Computed values

Compound & Case & Theory & Average length of the stretching bonds [Å] \\
\hline
OH-terminated α-cristobalite SiO2(101) with 4.9 single Si-OH groups per nm² & band of the O-H stretch of weakly hydrogen-bonded OH bonded to Si (one mode per cell) at the reacting site before the step O-SiMe3* + InMe3 → O-InMe2* + SiMe4 (earlier: SiMe3(NMe2) binds at O-H and loses NMe2 as HNMe2), A_cell = 1.6 nm² & GGA-PBEsol & 0.978 \\